First-principles data

Crystal  Symmetry  Case  Functional  Remark  Result
surface reaction SiI(ads) + H(ads) → HI(ads) + Si(ads) on Si-terminated IrSi(011) (lattice parameters b < a < c)  -  -  harmonic transition-state theory on optB88-vdW//rev-vdW-DF2  the same calculation in rev-vdW-DF2 missed its lab check on barriers; no saddle, and the path may rise further  log₁₀(k_−1/s⁻¹), reverse step, per site with θ = 1 for each reacting adsorbate, T = 300 °C 12.2
single gas-phase pair of neutral Cu and Pd atoms  -  lowest electronic state found, head-on collision, by centre-of-mass energy  scalar-relativistic r2SCAN  not checked against measurements  minimum internuclear distance at a collision energy of 1000 eV 0.610 Å; minimum internuclear distance at a collision energy of 3000 eV 0.4402 Å
monoclinic HfO2  P21/c  N on O's site next to Si on Hf's site, charge +2, spin 1/2, on the O site with 3 Hf at a mean 2.08 Å, about C1 symmetry, nucleus: Hf with 6 O at 2.04 to 2.24 Å and 1 N at 2.22 Å, 2.22 Å from the atom with the most spin  DD-PBE0 on HSE06 geometries  -  Voronoi spin population of the atom -0.008 electrons
gas-phase dissociation GeHMe2⁻ → GeMe2⁻ + H  -  -  ωB97M-V//ωB97X-D3(BJ)  not checked against measurements  dissociation energy D_0 3.04 eV
elementary step *AlH(Me-amd) → *AlH + *Me-amd on the Al/Co termination of CoAl(110)  -  Me-amd: N,N'-dimethylacetamidinate  optB88-vdW//rev-vdW-DF2  the same calculation in rev-vdW-DF2 missed its lab check  energy barrier for the surface reaction from the adsorbed initial state 1.20 eV
slab model of the tetragonal HfO$_{2}$ (101) surface (P42/nmc, free-standing, 6 cation layers)  -  indexed on a 3.6 × 3.6 × 5.2 Å cell, 1×2 cell, bare, doped with 1 Si for Hf per 89 Å² cell, dopants in the middle layers  r2SCAN on r2SCAN+rVV10 geometries  not checked against measurements  energy of solution of silicon from α-cristobalite, releasing monoclinic HfO$_{2}$ 0.790 eV per Si; absolute change on doping in the vacuum-level difference between the two faces 0.00 eV
NNb  P-6m2  Co-on-Nb substitution, rich limits set by the pure elements or spontaneous vacancies, ignoring other compounds  optB86b-vdW on r2SCAN geometries  not checked against measurements  defect formation energy of dissolved Co, Nb-rich chemical potentials, bulk Co reference 3.50 eV; defect formation energy of dissolved Co, N-rich chemical potentials, bulk Co reference 0.83 eV
GaInO$_{4}$Zn  P2/m  complex formed by a vacant In site and a W-on-In substitution, with its cations ordered, in its lowest form at each charge  r2SCAN  one charge would lose its carrier to a band; not checked against measurements  charge-state transition level (0/−) referenced to the VBM 2.13 eV; dε(0/-1)/dP, referenced to the VBM -16 meV/GPa; pressure coefficient of E$_{C}$ − ε(0/-1) 36 meV/GPa